According to r2SCAN+U, monoclinic K3PuV2O8 (C2/m) has a μ_Pu of 4.37 μ_B and a μ_V of 0.04 μ_B.
According to r2SCAN meta-GGA, monoclinic Sc4SiSb (C2/c) has a μ_Si of -0.04 μ_B and a μ_Sb of -0.04 μ_B.
According to r2SCAN+U, trigonal TlMgPuBr6 (P-31c) has a μ_Pu of 4.81 μ_B.
According to r2SCAN+U, monoclinic Tl2PuCl6 (P21/c) has a μ_Pu of 3.87 μ_B.
At the r2SCAN meta-GGA level, monoclinic FeSi2 (C2/m) shows a μ_Fe of 0.13 μ_B.
According to r2SCAN meta-GGA, monoclinic Li4TcH6 (C2/c) has a μ_Tc of 0.43 μ_B.
According to r2SCAN+U, triclinic NaCrHf2F11 (P-1) has a μ_Cr of 3.13 μ_B.
According to r2SCAN meta-GGA, orthorhombic Fe5Pt6Cu (Cmmm) has a μ_Cu of 0.07 μ_B.